Computed values

crystal  system  method  remark  result
the reaction CHC(O)CCHO* → CHCC(CH)O* + O* on Ir(100)  -  RPBE//rev-vdW-DF2  the barrier may be too low, as DFT didn't follow the whole path  ETS − EIS, with the adsorbed reactant as initial state 1.07 eV
reaction Si3H8* → SiH3SiHSiH3* + H* on Si-terminated IrSi(011) (axes b < a < c) precovered with 4.4 PF3 per nm²  in-plane cell area 1.57 nm²  r²SCAN+rVV10//rev-vdW-DF2  the same calculation in rev-vdW-DF2 missed its lab check on clean surfaces' barriers  ETS − EIS, with the adsorbed reactant as initial state 0.92 eV; transition-state energy relative to the gas-phase reactant 0.50 eV
reaction MoCp(CO)2(NO)* → Mo(cyclo[CCHCHCHCH])(CO)2(NO)* + H* on Mo(110) precovered with 4.6 NH per nm²  in-plane cell area 1.75 nm²  RPBE//rev-vdW-DF2  an adsorbed state may be short-lived; the barrier may be far too high, as the path may not begin at the reactant's lowest pose  ETS − EIS, with the adsorbed reactant as initial state 1.18 eV
scission of surface-bound CH3OH into surface-bound CH3 and OH on Rh(111) predosed with O to 11.9 atoms/nm²  in-plane cell area 1.01 nm²  optB88-vdW//rev-vdW-DF2  the same calculation in rev-vdW-DF2 missed its lab check on clean surfaces' barriers  ETS − EIS, with the adsorbed reactant as initial state 2.50 eV; reverse reaction barrier with respect to separately adsorbed products 1.47 eV; transition-state energy relative to the gas-phase reactant 1.61 eV; transition-state destabilisation relative to the clean surface, both energies referenced to the gas (positive = less stable) 0.48 eV
CH3C(CH)NCCHN* → CH2C(CH)NCCHN* + H* on Co/Si-terminated CoSi2(110)  -  rev-vdW-DF2  this method missed its lab check  ETS − EIS, with the adsorbed reactant as initial state 0.89 eV
HCOOH* → HCOO* + H*, Ru(10-15), 1.2 chd nm⁻² precoverage  1.69 nm² cell, chd: 1,3-cyclohexadiene  r²SCAN+rVV10//rev-vdW-DF2  the same calculation in rev-vdW-DF2 missed its lab check on clean surfaces' barriers  ETS − EIS, with the adsorbed reactant as initial state 0.42 eV; reverse reaction barrier with respect to separately adsorbed products 1.76 eV
adsorbed Al(C2H5)Cl splitting into adsorbed AlCl and C2H5 on θ-CuAl2(101) (Al/Cu-terminated)  -  rev-vdW-DF2  this method missed its lab check  ETS − EIS, with the adsorbed reactant as initial state 0.78 eV
Al(C2H5)3* → Al(C2H5)2* + C2H5* step on Al-terminated Al3Ti(110) already holding 5.0 C2H5* per nm²  in-plane cell area 1.4 nm²  r²SCAN+rVV10//rev-vdW-DF2  the same calculation in rev-vdW-DF2 missed its lab check on clean surfaces' barriers; it may split as it lands; the layer rearranges into a higher form than its reference, and a lower one may exist; further bonds break past the saddle  ETS − EIS, with the adsorbed reactant as initial state 0.90 eV
reaction H2* → 2 H* on Ni/Si-terminated NiSi(010) (axes b < a < c)  -  r²SCAN+rVV10//rev-vdW-DF2  the same calculation in rev-vdW-DF2 missed its lab check  ETS − EIS, with the adsorbed reactant as initial state 0.33 eV; transition-state energy relative to the gas-phase reactant 0.14 eV
dissociation of adsorbed MoCl4 into adsorbed MoCl3 and Cl on the H-covered, Si-terminated Mo3Si(110) surface (14.8 H nm⁻²)  in-plane cell area 1.35 nm²  r²SCAN+rVV10//rev-vdW-DF2  the same calculation in rev-vdW-DF2 missed its lab check on clean surfaces' barriers; an adsorbed state may be short-lived; the saddle has no imaginary mode on a rigid slab; the layer rearranges into a higher form than its reference, and a lower one may exist  ETS − EIS, with the adsorbed reactant as initial state 0.59 eV
reaction Ni(CH2CHCH2)(Cp)* → Ni(CH2CCH2)(Cp)* + H* on Si-terminated NiSi2(111) precovered with 2.6 N(CH3)2 per nm²  in-plane cell area 1.15 nm²  optB88-vdW//rev-vdW-DF2  the same calculation in rev-vdW-DF2 missed its lab check on clean surfaces' barriers  ETS − EIS, with the adsorbed reactant as initial state 1.73 eV; transition-state energy relative to the gas-phase reactant 0.24 eV
reaction Al(Me-amd)Cl* → Al(Me-amd)* + Cl* on Al/Cu-terminated η2-CuAl(001) (axes b < c < a)  Me-amd: N,N'-dimethylacetamidinate  r²SCAN+rVV10//rev-vdW-DF2  the same calculation in rev-vdW-DF2 missed its lab check  ETS − EIS, with the adsorbed reactant as initial state 1.36 eV